Calculated properties

| Compound | System | Method | Remark | Mean length of the bonds involved in the stretch [Å] |
|---|---|---|---|---|
| low-cristobalite SiO₂(101) (single-silanol coverage: 4.9 nm⁻²) | band of the O-H stretch of hydrogen-bonded OH bonded to Si (one mode per cell) at the reacting site after the step O-HfCl3* + NH3 → O-HfCl2(NH2)* + HCl (earlier: HfCl4 binds at O-H and loses Cl as HCl), 1.6 nm² cell | GGA-PBEsol | the product may have lower forms | 1.026 |
| bare Si(100), with buckled dimers (p(2×2)) | band of the Mo-O stretch of O bonded to Mo (one mode per cell) at the reacting site after the step MoO2Cl2 → MoO2Cl* + Cl*, 1.2 nm² cell | rev-vdW-DF2 | the product may have lower forms | 1.678 |